Computed values

Q: What does GW (G0W0@HSE06) give for SnLa2SrO6 (space group R-3)?
A: The calculated band-gap energy is 5.88 eV.

Q: What does DFT (PBEsol) give for VSe (vanadium(II) selenide) (space group P63/mmc) ((0001) biaxial strain, ε∥ = +2%, ε⊥ = 0) (remark: not the ground state)?
A: The calculated band-gap energy is 0.00 eV.

Q: What does DFT (PBEsol) give for ordered In0.5Ga1.5NAs (space group R3m)?
A: The calculated band-gap energy is 0.00 eV.

Task: estimate the MGGAC result for Ru2TaHfO8 (space group C2/m).
Answer: calculated band-gap energy 0.00 eV

Task: estimate the TASK result for TiMo2TaS8 (space group P-6m2) (+1.6% uniaxial strain along [1-100]).
Answer: calculated band-gap energy 0.00 eV

Task: estimate the DFT (r2SCAN) result for IrCuNi (space group Imma) (under an applied pressure of 4.5 GPa).
Answer: calculated band-gap energy 0.00 eV

Q: What does HSE06+D3 give for C6H6B2F2O4 (space group P-1)?
A: The calculated band-gap energy is 4.13 eV.

Task: estimate the MVS result for LaCo (space group Cmcm).
Answer: calculated band-gap energy 0.00 eV

Q: What does vdW-DF-cx give for ordered Mg0.5Cd0.25Zn0.25O (space group P3m1) ((0001) biaxial strain, ε∥ = +2.4%, ε⊥ = 0)?
A: The calculated band-gap energy is 0.83 eV.

Task: estimate the hybrid DFT (HSE06) result for ordered V3Te0.5Se0.5 (space group P3).
Answer: calculated band-gap energy 0.00 eV

Task: estimate the HSE06+D3 result for CH7N7O4 (space group Pc) ((001) in-plane biaxial strain of +0.75%).
Answer: calculated band-gap energy 3.88 eV

Q: What does hybrid DFT (HSE06) give for GaCr3N (space group Cmcm) (keeping the Ti3GaN lattice)?
A: The calculated band-gap energy is 0.00 eV.

Q: What does SCAN+rVV10 give for LaSb (lanthanum monoantimonide) (space group P4/mmm)?
A: The calculated band-gap energy is 0.00 eV.
In the lab, LaSb (NaCl type, Fm-3m) shows a band gap of 0 eV (a metal, no gap).

Task: estimate the DFT-LDA result for Mo4TaSe10 (space group P1) (under an applied pressure of 4.5 GPa).
Answer: calculated band-gap energy 0.00 eV

Q: What does DFT (PBEsol) give for Ba2Zn2PBiO (space group Cm) (remark: doubtful: the gap is so narrow that the bands may be crossed or inverted)?
A: The calculated band-gap energy is 0.10 eV.

Q: What does r2SCAN+rVV10 give for PdCoIr2Si2 (space group P3m1) ((0001) in-plane biaxial strain of -3%)?
A: The calculated band-gap energy is 0.00 eV.

Q: What does HSE06@PBE give for GeBi2Sb2Te7 (space group P-3m1) (-1.5% uniaxial strain along [11-20])?
A: The calculated band-gap energy is 0.48 eV.

Task: estimate the HSE06+D3(BJ) result for CCl3F3Ge (space group C2/m) (keeping the CCl3F3Si lattice).
Answer: calculated band-gap energy 6.22 eV

Task: estimate the DFT-LDA result for GaCo4Pt4 (space group I4/mmm).
Answer: calculated band-gap energy 0.00 eV

Q: What does MVS give for stannite-type HgCu2GeS4 (uniaxial [100] strain of +2%, laterally clamped)?
A: The calculated band-gap energy is 0.79 eV.
In the lab, unstrained HgCu2GeS4 (high-temperature orthorhombic, Pmn21) shows a band gap of 1.6 eV.

Q: What does HISS give for ordered In0.625Ga0.375As (space group C2/m)?
A: The calculated band-gap energy is 0.00 eV.

Q: What does DFT-LDA give for Ni2CoSi6 (space group I4/mmm)?
A: The calculated band-gap energy is 0.00 eV.

Q: What does vdW-DF3-opt2 give for ordered Ti0.25Zr0.75S0.25Se1.75 (space group P3m1) ((0001) in-plane biaxial strain of +1.2%) (remark: doubtful: the gap is so narrow that the bands may be crossed or inverted)?
A: The calculated band-gap energy is 0.14 eV.

Q: What does hybrid DFT (HSE06) give for BaSrMg2Si2 (space group P4mm) (-3.6% uniaxial strain along [100], other dimensions held)?
A: The calculated band-gap energy is 0.00 eV.

Task: estimate the HSE03 result for Zr4Mn2Ir4NiPtAl4 (space group I-42m).
Answer: calculated band-gap energy 0.00 eV

Q: What does HSE06+D3 give for C2H18CdN2O12S2 (space group P-1) ((001) biaxial strain, ε∥ = +1.6%, ε⊥ = 0)?
A: The calculated band-gap energy is 6.55 eV.

Task: estimate the hybrid DFT (HSE06) result for AlHg4Hf5 (space group P4/mmm).
Answer: calculated band-gap energy 0.00 eV

Q: What does B3PW91 give for SnAl2I6 (space group R3)?
A: The calculated band-gap energy is 3.23 eV.

Q: What does MS-PBEl give for Ag2GeTe3 (space group Cmc21) ((100) in-plane biaxial strain of -4.5%)?
A: The calculated band-gap energy is 0.15 eV.
In experiments on unstrained Ag2GeTe3 (phase not stated), the band gap is 0.25 eV (existence of the compound disputed).

Q: What does hybrid DFT (HSE06) give for lithium niobate-type magnesium titanium trioxide ((0001) in-plane biaxial strain of -1%)?
A: The calculated band-gap energy is 5.18 eV.
In experiments on unstrained MgTiO3 (R-3), the band gap is 3.7 eV (298 K).

Q: What does hybrid DFT (HSE06) give for Zr3Sr4O10 (space group I4/mmm) (uniaxial [100] strain of +2%)?
A: The calculated band-gap energy is 4.73 eV.

Task: estimate the DFT-LDA result for Cu3Au-type Cu3Pt ((110) biaxial strain, ε∥ = +2%, ε⊥ = 0).
Answer: calculated band-gap energy 0.00 eV
When unstrained Cu3Pt (ordered L1_2, Pm-3m) is measured, the band gap is 0 eV (metallic, no gap).